First-principles data

crystal & space group & system & method & result \\
\hline
bismuth magnesium oxide (Bi2Mg4O9) & P-3c1 & at 600 K & r²SCAN & a-axis lattice thermal conductivity of a single 100 nm grain 2.7 W m-1 K-1; single-grain lattice thermal conductivity κl (b axis, 100 nm grain) 2.7 W m-1 K-1; lattice contribution to the thermal conductivity along c within one grain of size 100 nm 2.6 W m-1 K-1 \\
Sr2SnO(PO4)2 & C2/c & - & r²SCAN & phonon cutoff frequency 1177 cm^-1; highest zone-centre LO frequency 1177 cm^-1; average phonon frequency ⟨ω⟩ 443 cm^-1; equivalent Debye temperature for the first phonon frequency moment 850 K; largest phonon DOS gap 108 cm^-1; E_ZPE 82.4 meV/atom \\
marcasite iron disulfide & Pnnm & - & r²SCAN & ν of the strongest IR band 406 cm^-1; integrated IR intensity (strongest peak) 504 km/mol; summed IR intensity ΣI_IR 1225 km/mol; max. polar LO freq. 456 cm^-1 \\
RbZnBP2O8 & P-1 & - & r²SCAN & averaged Rb self-IFC 26 N/m; averaged Zn self-IFC 199 N/m; averaged B self-IFC 492 N/m; averaged P self-IFC 1045 N/m; averaged O self-IFC 393 N/m \\